Computed values

compound & case & theory & remark & shortest bond from adsorbate H to surface Mo [Å] & H-H bond length within the adsorbate [Å] \\
\hline
H$_2$ on N(CH$_3$)$_2$-precovered Mo(321) (3.6 N(CH$_3$)$_2$/nm²) & supercell area of 1.11 nm² & rev-vdW-DF2 & an adsorbed state may be short-lived; it may split as it lands & 1.89 & 0.89 \\